With DFT (PBE), we obtain for Ti5Co in R-3m a formation energy per atom of -0.10 eV/atom. Calculations on VTaC₂ in #123 with WC (remark: doubtful: it includes the strain energy of another functional's geometry) yield a formation energy per atom of -0.53 eV/atom. With DFT (PBEsol), we obtain for Zn₂CdS₃ in #36 (remark: doubtful: it includes the strain energy of another functional's geometry) a formation energy per atom of -0.75 eV/atom. Calculations on InAlN2 in P3m1 with PET-MAD-S 1.6 (machine-learned potential) yield a formation energy per atom of -0.77 eV/atom. With DFT (LDA), we obtain for titania in #154 (remark: doubtful: it includes the strain energy of another functional's geometry) a formation energy per atom of -3.22 eV/atom. Measurements on TiO2 (phase not stated) find a formation enthalpy of -939.7 kJ/mol (298.15 K). Calculations on a 2D form of ZrSnSe₄ in #10 (1 layer) with r²SCAN+D3(BJ)+SOC (remark: doubtful: it includes the strain energy of another functional's geometry) yield a formation energy per atom of -0.86 eV/atom. Calculations on W₂MoS₃Se₃ in #8 with PET-OMat-S+D3(BJ) (machine-learned potential) yield a formation energy per atom of -0.78 eV/atom. With r²SCAN+rVV10, we obtain for Cu₇AuAg₄Sn₄ in #215 (remark: doubtful: it includes the strain energy of another functional's geometry) a formation energy per atom of 0.07 eV/atom. Calculations on A-type lanthanum(III) oxide with vdW-DF2 yield a formation energy per atom of -3.83 eV/atom. In experiments on it, the formation enthalpy is -428.7 kcal/mol (hexagonal, 298.15 K). Calculations on In₂Ga₃As₂N₃ in #5 with PET-MAD-S 1.6 (machine-learned potential) yield a formation energy per atom of -0.26 eV/atom. Calculations on Hf₄As₂O₄BrCl in #1 with MACE-MPA-0+D3(BJ) (machine-learned potential) yield a formation energy per atom of -2.31 eV/atom. Calculations on a 2D form of In₄TeSeS₂ in #8 (1 layer) with PBE+D3(BJ) yield a formation energy per atom of -0.40 eV/atom.